rhombohedral Li2NbBiO6 (space group R3, rhombohedral), Bi_Nb (q = 0), 40-atom cell by GGA-PBE → mean outward shift of the defect site's first shell of neighbours 0.125 Å, largest shift of a host atom 0.174 Å
hexagonal NiCu (space group P-6m2, hexagonal), Pt_Ni, 1 in 18 by GGA-PBE → substitution energy -0.46 eV
cubic Cs2ZrI6(111) slab (space group Fm-3m, cubic), 13.3 Å film by r²SCAN → electron affinity 3.68 eV
triclinic In8AlGa3P12 (space group P1, triclinic) by PET-OMAD-S (machine-learned potential) → bulk modulus 69 GPa